Simulation summary

Formula  Space group  Case  Theory  Remark  Result  experiment
Li4Ge4As3P  R3m  -  DFT-PBEsol  doubtful: the cell and its end members may not have kept one structure  energy of mixing from LiGeP and LiGeAs in the R3m structure 1.493 meV/atom  -
Ca3CdF8  Pm-3m  -  PET-OMAD-S (machine-learned potential)  -  volume 13.2 Å³/atom  -
MgCd2Hg2Te5  R3m  -  DFT-PBEsol  without LO-TO splitting  highest zone-center phonon 254 cm-1  -
MgLi2SnTe4  I-4  at 1 GPa  DFT-r2SCAN  without LO-TO splitting  highest zone-center phonon 341 cm-1  -
GaPO2S2  P1  -  SevenNet-0 (machine-learned potential)  -  volume 20.1 Å³/atom  -
Al4NAsSb2  R3m  -  DFT-HSE06  -  volume 22.6 Å³/atom  -
CaV2O6  C2/m  [001] axis strained uniaxially by +1%  DFT-r2SCAN  -  static dielectric constant 11.1  unstrained CaV2O6 (monoclinic, C2/m): static permittivity 10.2 (ceramic, microwave frequency, 95.5% dense)
Ta2O5  Cmmm  +2.4% biaxial strain in (010), no Poisson relaxation  DFT-HSE06  -  computed band gap 3.42 eV  unstrained Ta2O5 (phase not stated): band gap 4.0 eV (approximate)